With LAK on r2SCAN geometries, we obtain for a Ga atom (neighbours O at 1.76, 1.77 and 1.80 Å; nearest metal Ga at 2.94 Å; 2.39 Å from the defect) at an O vacancy (charge +2; the missing O was bonded to 1 In, 1 Ga and 2 Zn; nearest metals Ga at 2.4 Å, In at 2.5 Å, Zn at 2.5 Å, Zn at 2.8 Å and Ga at 3.2 Å) in reduced-density amorphous InGaZnO4 (ρ = 5.53 g cm⁻³) (remark: such values missed their lab check; a learned potential made the glass) a C_Q (e²qQ/h) of ⁷¹Ga of 63.4 MHz and an asymmetry parameter of the nuclear quadrupole interaction of 0.20.